compound & symmetry & theory & net magnetic moment μ [μB per atom] \\
\hline
Y-Mn-Au compound Y3MnAu5 & R-3 & r2SCAN & 0.00 \\
Ca2MnO4 & Cmce & r²SCAN+U & 0.00 \\
MnTlGeSe$_{3}$ & P2$_{1}$/m, no. 11 & r²SCAN+rVV10 & 0.00 \\
Ni$_{2}$Sr$_{2}$GeN & Immm, no. 71 & r2SCAN & 0.19 \\
ZnIrNi$_{2}$ & Pmm2, no. 25 & r2SCAN & 0.05 \\
AgVO$_{5}$As & P2$_{1}$/c, no. 14 & r²SCAN+U & 0.00 \\
C$_{9}$H$_{12}$CuN$_{2}$O$_{7}$ & P$\bar{1}$, no. 2 & r²SCAN+rVV10 & 0.03 \\
Ag$_{3}$Mg$_{6}$La$_{2}$ & P$\bar{6}$2m, no. 189 & r2SCAN & 0.04 \\